[PBEsol] ZnO, Fe_i defect, charge +3, 5 unpaired electrons: dNN(Fe–Zn) = 2.57 Å, bond-stretching force constant k between Fe and its nearest Zn neighbor = 4.3 eV/Å²